formula	space group	case	method	result	experiment
alpha-B	-	-	MGGAC	calculated minimum direct band gap 2.388 eV	B (amorphous): smallest direct gap = 1.38 eV (film, from spectral dependence of imaginary permittivity, optical constants)
IF3	Cmc21	at 2 GPa	HSE06+D3(BJ)	lowest zone-centre optic mode frequency (negative when imaginary) 42.00 1/cm	-
KCuS	Cmcm	-	r2SCAN	directional harmonic mean hole mass ⟨1/mh*⟩⁻¹ 0.324 m_e	-
Cd4SSe3	Cm	-	revM11	calculated minimum direct band gap 6.002 eV	-